Computed values

When marcasite-type NiSb2 (101) with a monoclinic NbAs2 (001) overlayer is calculated with r2SCAN+rVV10, the work of separation per unit area is 1.87 J/m2, the shortest nearest-neighbor distance across the interface is 2.69 Å and the contact potential difference Φ(NbAs2) − Φ(NiSb2) is -0.733 eV. When cubic PrN (100) with a tetragonal CaMoO4 (001) overlayer is calculated with r2SCAN+rVV10, the work of separation per unit area is 0.808 J/m2, the shortest nearest-neighbor distance across the interface is 2.60 Å and the interface dipole potential is 0.502 eV. When Fm-3m Rb2PbCl6(110) on F-43m InP(110) is calculated with r2SCAN+rVV10, the work of separation per unit area is 0.935 J/m2, the shortest nearest-neighbor distance across the interface is 2.09 Å and the interface dipole potential is 0.586 eV. We ran r2SCAN+rVV10 on P63/mmc Cr2AlC(0001) on Aea2 Si2CN4(100) (remark: this method failed a lab check: work of separation) and found that its work of separation per unit area is 2.54 J/m2. We ran r2SCAN+rVV10 on cubic LiCl (100) with a β-TeO3 (01-12) overlayer and found that its work of separation per unit area is 0.891 J/m2, its shortest nearest-neighbor distance across the interface is 1.95 Å and its interface dipole potential is 1.30 eV. We ran r2SCAN+rVV10 on chalcopyrite CuBS2 (101) with a rhombohedral RbPrSe2 (10-14) overlayer, lattice match 2 and found that its work of separation per unit area is 0.888 J/m2, its shortest nearest-neighbor distance across the interface is 2.33 Å and its interface dipole potential is -1.24 eV. When hexagonal BN (0001) with a D0a TaNi3 (001) overlayer is calculated with r2SCAN+rVV10 (remark: this method failed a lab check: work of separation), the work of separation per unit area is 0.781 J/m2. We ran r2SCAN+rVV10 on cubic CdTe (110) with a cubic ZnS (110) overlayer and found that its work of separation per unit area is 0.248 J/m2, its shortest nearest-neighbor distance across the interface is 2.66 Å and its interface dipole potential is 0.335 eV. When cubic CdTe (100) with a tetragonal BaZrN2 (001) overlayer is calculated with r2SCAN+rVV10, the work of separation per unit area is 0.827 J/m2, the shortest nearest-neighbor distance across the interface is 2.16 Å and the interface dipole potential is -2.41 eV. We ran r2SCAN+rVV10 on Fm-3m Pd(111) on P-421m BaSe3(100) (remark: this method failed a lab check: work of separation) and found that its work of separation per unit area is 2.08 J/m2. We ran r2SCAN+rVV10 on trirutile MgTa2O6 (100) with a tetragonal PdS (001) overlayer and found that its work of separation per unit area is 0.430 J/m2, its shortest nearest-neighbor distance across the interface is 2.16 Å and its interface dipole potential is 0.678 eV. When F-43m InAs(110) on Fm-3m Li2Se(110) is calculated with r2SCAN+rVV10, the work of separation per unit area is 1.00 J/m2, the shortest nearest-neighbor distance across the interface is 2.55 Å and the interface dipole potential is 0.845 eV. When tetragonal CdZnTe2 (100) [zincblende (110)] with a rutile IrO2 (100) overlayer, lattice match 2 is calculated with r2SCAN+rVV10 (remark: this method failed a lab check: work of separation), the work of separation per unit area is 1.40 J/m2. When spinel MgSc2S4 (100) with a B2 HoRh (100) overlayer is calculated with r2SCAN+rVV10 (remark: this method failed a lab check: work of separation), the work of separation per unit area is 2.10 J/m2. When fluorite CaF2 (111) with a tetragonal Bi2O2Se (101) overlayer is calculated with r2SCAN+rVV10, the work of separation per unit area is 0.252 J/m2, the shortest nearest-neighbor distance across the interface is 2.69 Å and the interface dipole potential is 0.156 eV. We ran r2SCAN+rVV10 on rhombohedral RbHoS2 (0001) with a rhombohedral MgAl2Se4 (0001) overlayer and found that its work of separation per unit area is 0.198 J/m2, its shortest nearest-neighbor distance across the interface is 3.79 Å and its interface dipole potential is 1.87 eV. When hexagonal ZnO (11-20) with a monoclinic HfS3 (001) overlayer is calculated with r2SCAN+rVV10, the work of separation per unit area is 0.365 J/m2, the shortest nearest-neighbor distance across the interface is 2.80 Å and the interface dipole potential is -0.840 eV. When orthorhombic PtGe (101) with an orthorhombic PtSi (101) overlayer, lattice match 3 is calculated with r2SCAN+rVV10, the work of separation per unit area is 3.28 J/m2, the shortest nearest-neighbor distance across the interface is 2.37 Å and the contact potential difference Φ(PtSi) − Φ(PtGe) is 0.106 eV. When orthorhombic Ir2Si (100) with a B2 YAg (110) overlayer is calculated with r2SCAN+rVV10, the work of separation per unit area is 4.08 J/m2, the shortest nearest-neighbor distance across the interface is 2.60 Å and the contact potential difference Φ(YAg) − Φ(Ir2Si) is -1.28 eV. We ran r2SCAN+rVV10 on trigonal Ti6O (0001) with a fcc Al (111) overlayer, lattice match 2 and found that its work of separation per unit area is 4.18 J/m2, its shortest nearest-neighbor distance across the interface is 2.82 Å and its contact potential difference Φ(Al) − Φ(Ti6O) is -0.445 eV. We ran r2SCAN+rVV10 on In (101) on top of rutile-type TiO2 (101) (remark: this method failed a lab check: a work of adhesion's change between two substrates) and found that its interface separation energy is 0.630 J/m2, its adhesion work (no more than twice the surface energy of the metal) is 0.630 J/m2 and its contact angle θ is 77.3 °. We ran r2SCAN+rVV10 on P63/mmc Tm(0001) on F-43m InP(110) (remark: this method failed a lab check: work of separation) and found that its work of separation per unit area is 2.48 J/m2. We ran r2SCAN+rVV10 on cubic InSb (111)B with a hexagonal NbAu2 (10-10) overlayer, lattice match 3 (remark: this method failed a lab check: work of separation) and found that its work of separation per unit area is 2.75 J/m2. We ran r2SCAN+rVV10 on tetragonal Ti5Se4 (100) with an orthorhombic Cu2SnTe3 (010) overlayer and found that its work of separation per unit area is 0.990 J/m2, its shortest nearest-neighbor distance across the interface is 2.44 Å and its contact potential difference Φ(Cu2SnTe3) − Φ(Ti5Se4) is 0.905 eV. When tetragonal BiOF (001) with a fcc Al (100) overlayer is calculated with r2SCAN+rVV10 (remark: this method failed a lab check: work of separation), the work of separation per unit area is 0.580 J/m2. We ran r2SCAN+rVV10 on orthorhombic SiSe2 (110) with a cubic Fe (100) overlayer (remark: this method failed a lab check: work of separation) and found that its work of separation per unit area is 0.996 J/m2. We ran r2SCAN+rVV10 on cubic Ca (111) with a tetragonal Sn (101) overlayer and found that its work of separation per unit area is 1.74 J/m2, its shortest nearest-neighbor distance across the interface is 3.10 Å and its contact potential difference Φ(Sn) − Φ(Ca) is 0.982 eV. When Fm-3m La(111) on R-3c Al2O3(0001), fit 2 is calculated with r2SCAN+rVV10 (remark: this method failed a lab check: work of separation), the work of separation per unit area is 2.08 J/m2. When cubic ZrRu (111) with a hexagonal Ti (0001) overlayer is calculated with r2SCAN+rVV10, the work of separation per unit area is 4.89 J/m2, the shortest nearest-neighbor distance across the interface is 2.30 Å and the contact potential difference Φ(Ti) − Φ(ZrRu) is 0.445 eV. We ran r2SCAN+rVV10 on hexagonal BaAg5 (0001) with a fcc Au (111) overlayer and found that its work of separation per unit area is 2.33 J/m2, its shortest nearest-neighbor distance across the interface is 2.82 Å and its contact potential difference Φ(Au) − Φ(BaAg5) is 0.993 eV. When cubic TiNiSn (110) with a tetragonal XeF2 (101) overlayer is calculated with r2SCAN+rVV10, the work of separation per unit area is 4.00 J/m2, the shortest nearest-neighbor distance across the interface is 1.89 Å and the interface dipole potential is 2.87 eV. We ran r2SCAN+rVV10 on monoclinic Bi2Se3O10 (100) with a fcc Cu (110) overlayer (remark: this method failed a lab check: work of separation) and found that its work of separation per unit area is 0.987 J/m2.